Calculated properties

r²SCAN ΔSCF predicts that interstitial Ir in wurtzite GaN [P63mc] (charge -1, atom: Ir with 3 N at 2.10 to 2.49 Å and 5 Ga at 2.19 to 2.54 Å, part of the defect) (remark: such values missed their lab check, which had only other elements; the frozen core may make Ir's shifts too large) has a core-level Ir 4f binding-energy shift (relative to interstitial Ir at charge +1) of -2.88 eV, an initial-state part of the Ir 4f shift (relative to interstitial Ir at charge +1) of -2.90 eV and a final-state (screening) part of the Ir 4f shift (relative to interstitial Ir at charge +1) of 0.02 eV.